orthorhombic Cu2MgSiS4 in Pmn21
functional: r²SCAN, averaged at 300 K, over all directions
average hole effective mass: 1.31 mₑ

triclinic LiCa2Mg12Ni4AlO20 in P-1
functional: r²SCAN+U+rVV10, without spin-orbit coupling, averaged at 300 K, over all directions
average hole effective mass: 2.21 mₑ

orthorhombic SrFe2OS2 in Pmmn
functional: r²SCAN+rVV10, without spin-orbit coupling, averaged at 300 K, over all directions
average hole effective mass: 6.33 mₑ

monoclinic Cs2Rb3Na2Ag8V5O20 in C2
functional: r²SCAN+rVV10, without spin-orbit coupling, averaged at 300 K, over all directions
average hole effective mass: 1.96 mₑ

monoclinic Mg3Mn2(CN2)5 in C2/m
functional: r²SCAN+rVV10, without spin-orbit coupling, averaged at 300 K, over all directions
average hole effective mass: 1.52 mₑ

monoclinic PbMg4Zn14Sn3Te2O32 in C2
functional: a calculation of effective masses (r²SCAN on HSE06's structure, without spin-orbit coupling)
average hole effective mass: 5.68 mₑ
effective hole mass m_h* along the direction of smallest mass: 3.64 mₑ
highest hole effective mass in any crystal direction: 9.19 mₑ
density of states effective mass of holes m_dh: 4.20 mₑ
energy separation between the highest and second-highest valence bands at the VBM k-point: 0.08 eV
closest approach in energy of the top valence band to the next lower band around the VBM: 0.00 eV

triclinic GeAs2O7 in P-1
functional: r²SCAN+rVV10, averaged at 300 K
average hole effective mass: 6.31 mₑ

monoclinic AsSe2 in C2
functional: r²SCAN, without spin-orbit coupling, averaged at 300 K, over all directions
average hole effective mass: 0.33 mₑ

CuMg30GaV16O72 in P3
functional: r²SCAN, without spin-orbit coupling, averaged at 300 K, over all directions
remark: or more
average hole effective mass: 50.00 mₑ

trigonal InAlTeO6 in P-31c
functional: r²SCAN+rVV10, averaged at 300 K
average hole effective mass: 7.10 mₑ

ZnBe2S3 in P31
functional: r²SCAN, averaged at 300 K, over all directions
average hole effective mass: 1.06 mₑ

orthorhombic Li3BiMg2O6 in Fddd
functional: r²SCAN+rVV10, averaged at 300 K
average hole effective mass: 2.80 mₑ

LiBS2 in I-42d
functional: r²SCAN, averaged at 300 K, over all directions
average hole effective mass: 0.55 mₑ

hexagonal La3AgSiSe7 in P63
functional: r²SCAN+rVV10, without spin-orbit coupling, averaged at 300 K, over all directions
average hole effective mass: 1.54 mₑ

RbNaTeO3 in P21/c
functional: r²SCAN+rVV10, without spin-orbit coupling, averaged at 300 K, over all directions
average hole effective mass: 2.40 mₑ

InGeAsO6 in P-31c
functional: r²SCAN+rVV10, averaged at 300 K
average hole effective mass: 4.90 mₑ

LiMg10O9(OH)F2 in R-3m
functional: r²SCAN+rVV10, averaged at 300 K
average hole effective mass: 4.78 mₑ

trigonal Cu18MnIn9Ga7HfO36 in P3m1
functional: r²SCAN, without spin-orbit coupling, averaged at 300 K, over all directions
average hole effective mass: 18.16 mₑ

monoclinic ScSbO4 in P2/c
functional: r²SCAN+rVV10, averaged at 300 K
average hole effective mass: 1.83 mₑ

trigonal Zn3TiGe2O9 in P-3
functional: r²SCAN+rVV10, averaged at 300 K
average hole effective mass: 5.09 mₑ

rhombohedral ZnSn(BO3)2 in R-3
functional: r²SCAN+rVV10, averaged at 300 K
average hole effective mass: 1.78 mₑ

tetragonal NaBiTi2O6 in I4mm
functional: r²SCAN, averaged at 300 K, over all directions
average hole effective mass: 1.58 mₑ

orthorhombic Sb2SiO5 in Cmc21
functional: r²SCAN, averaged at 300 K, over all directions
average hole effective mass: 3.64 mₑ

K3Na(TeO3)2 in P-3
functional: r²SCAN+rVV10, without spin-orbit coupling, averaged at 300 K, over all directions
average hole effective mass: 7.48 mₑ

orthorhombic NaBiTiO4 in Pbcm
functional: r²SCAN+rVV10, without spin-orbit coupling, averaged at 300 K, over all directions
average hole effective mass: 1.96 mₑ